{"formula": "trigonal AgIn", "sg": "P3m1, #156", "xc": "optB88-vdW", "remark": "doubtful: it includes the strain energy of another functional's geometry", "ΔHf [eV atom⁻¹]": 0.06}
{"formula": "BiSb3Se2Te4", "sg": "Cm", "case": "sheet, 1 layer", "xc": "PET-OMat-S+D3(BJ) (machine-learned potential)", "ΔHf [eV atom⁻¹]": -0.15}
{"formula": "cubic NaBaSrO6Cl", "sg": "F-43m, #216", "xc": "MACE-MPA-0 (machine-learned potential)", "ΔHf [eV atom⁻¹]": -1.16}
{"formula": "trigonal titanium aluminide", "sg": "P-3m1, #164", "xc": "DFT-PBEsol", "remark": "doubtful: it includes the strain energy of another functional's geometry", "ΔHf [eV atom⁻¹]": -0.15, "experimental value": "TiAl (L10 (γ), P4/mmm): formation enthalpy -75.3 kJ/mol (298 K)"}
{"formula": "rhombohedral MoSiC2", "sg": "R3m, #160", "xc": "RPBE", "remark": "doubtful: it includes the strain energy of another functional's geometry", "ΔHf [eV atom⁻¹]": 0.24}
{"formula": "Sn2S3Se", "sg": "Imm2", "xc": "PET-OMat-S (machine-learned potential)", "ΔHf [eV atom⁻¹]": -0.37}
{"formula": "trigonal Cs6Cu2SO", "sg": "P-3m1, #164", "xc": "DFT-PBE", "remark": "doubtful: it includes the strain energy of another functional's geometry", "ΔHf [eV atom⁻¹]": -0.38}
{"formula": "cubic cesium tellurium chloride", "sg": "Fm-3m, #225", "xc": "PET-MAD-S 1.6 (machine-learned potential)", "ΔHf [eV atom⁻¹]": -1.55}
{"formula": "orthorhombic ordered MgS0.25Se0.25Te0.5", "sg": "Pmm2, #25", "xc": "LAK", "remark": "doubtful: it includes the strain energy of another functional's geometry", "ΔHf [eV atom⁻¹]": -1.22}
{"formula": "cubic zinc sulfide", "xc": "LAK", "remark": "doubtful: it includes the strain energy of another functional's geometry", "ΔHf [eV atom⁻¹]": -1.11, "experimental value": "formation enthalpy -206 kJ/mol (zincblende, 298.15 K)"}
{"formula": "monoclinic ordered WTe0.25S0.75Se", "sg": "Pm, #6", "xc": "r2SCAN+rVV10", "ΔHf [eV atom⁻¹]": -0.67}
{"formula": "Ta2TiVC4", "sg": "C2/m", "xc": "PET-OMAD-S (machine-learned potential)", "ΔHf [eV atom⁻¹]": -0.73}
{"formula": "tetragonal SnCuO2", "sg": "P4mm, #99", "xc": "PBE+D3(BJ)", "ΔHf [eV atom⁻¹]": -0.82}
{"formula": "tetragonal ordered Sc0.5Al0.5N", "sg": "P4/mmm, #123", "xc": "PET-MAD-S 1.6 (machine-learned potential)", "ΔHf [eV atom⁻¹]": -1.67}
{"formula": "tetragonal BaPbSr2Hf4O12", "sg": "I4/mmm, #139", "xc": "DFT-PBEsol", "remark": "doubtful: it includes the strain energy of another functional's geometry", "ΔHf [eV atom⁻¹]": -3.33}
{"formula": "orthorhombic Ti2FeCo2Ga", "sg": "Cmcm, #63", "xc": "SevenNet-0 (machine-learned potential)", "ΔHf [eV atom⁻¹]": -0.45}
{"formula": "PbCdI4", "sg": "P2/m", "xc": "PBE+D3(BJ)", "ΔHf [eV atom⁻¹]": -0.90}
{"formula": "rhombohedral ScSbSe2Te", "sg": "R3m, #160", "case": "2D form, 1 monolayer", "xc": "DFT (LDA)", "remark": "doubtful: it includes the strain energy of another functional's geometry", "ΔHf [eV atom⁻¹]": -0.77}
{"formula": "orthorhombic antimony telluride", "sg": "Pnma, #62", "xc": "PBE+D3(BJ)", "ΔHf [eV atom⁻¹]": -0.07, "experimental value": "Sb2Te3 (rhombohedral, R-3m): formation enthalpy -56.5 kJ/mol (298 K)"}
{"formula": "TiW2CN2", "sg": "P-6m2", "xc": "DFT-PBEsol", "ΔHf [eV atom⁻¹]": -0.90}
{"formula": "rhombohedral PbCdSeTe", "sg": "R3m, #160", "xc": "DFT-PBE", "ΔHf [eV atom⁻¹]": -0.42}
{"formula": "D024 TiNi3", "xc": "PET-OMat-S (machine-learned potential)", "ΔHf [eV atom⁻¹]": -0.48, "experimental value": "formation enthalpy -33.5 kcal/mol (hexagonal, 298 K)"}
{"formula": "monoclinic ordered Al0.5Ga1.5CO", "sg": "Pm, #6", "xc": "PBE+D3(BJ)", "ΔHf [eV atom⁻¹]": -0.67}
{"formula": "rhombohedral gallium(III) sulfide", "sg": "R-3c, #167", "xc": "PBE+D2", "remark": "doubtful: it includes the strain energy of another functional's geometry", "ΔHf [eV atom⁻¹]": -0.58, "experimental value": "Ga2S3 (Cc): formation enthalpy -122.8 kcal/mol (298 K)"}
{"formula": "MnFeNi", "sg": "P3m1", "xc": "DFT-PBE", "remark": "doubtful: it includes the strain energy of another functional's geometry", "ΔHf [eV atom⁻¹]": 0.09}
{"formula": "orthorhombic Cs2PbSnI3Cl3", "sg": "Pmmm, #47", "xc": "DFT-PBE", "ΔHf [eV atom⁻¹]": -1.29}
{"formula": "monoclinic ordered Al0.5Ga0.5P", "sg": "Cm, #8", "xc": "DFT-PBEsol", "ΔHf [eV atom⁻¹]": -0.49}
{"formula": "monoclinic ordered Al0.5Ga0.5PO4", "sg": "C2, #5", "xc": "DFT-PBE", "remark": "doubtful: it includes the strain energy of another functional's geometry", "ΔHf [eV atom⁻¹]": -2.32}
{"formula": "monoclinic Co3NiGe2", "sg": "Pm, #6", "xc": "DFT-r2SCAN", "ΔHf [eV atom⁻¹]": -0.09}
{"formula": "FeTi2P2Cl2", "sg": "Cm", "xc": "PET-OMat-S (machine-learned potential)", "ΔHf [eV atom⁻¹]": -0.90}
{"formula": "trigonal LaErO3", "sg": "P3m1, #156", "xc": "DFT-PBE", "ΔHf [eV atom⁻¹]": -3.32}
{"formula": "In6Se5S", "sg": "Cm", "xc": "PET-OMat-S+D3(BJ) (machine-learned potential)", "ΔHf [eV atom⁻¹]": -0.51}